AuCu3Sn4 in C2/m, -2.25% biaxial strain in the (001) plane by PET-MAD-S 1.6 (machine-learned potential) => energy relative to the unstrained cell 8.531 meV/atom, mean in-plane stress, positive in tension -3.149 GPa
Mn3Co3S8 in R-3m, +2.4% biaxial strain in the (0001) plane, other dimensions held by DFT-PBE (remark: doubtful) => energy relative to the unstrained cell 8.598 meV/atom
Ba3SrNb2O9 in P-3m1, on the lattice of Ba3SrRu2O9 by DFT-PBEsol => mean distance to the nearest neighbour 2.140 Å, mean distance from the Nb site to its 6 nearest neighbours 1.968 Å
CoNi2Sn6 in I4/mmm by DFT-PBEsol => formation energy -0.2 eV per atom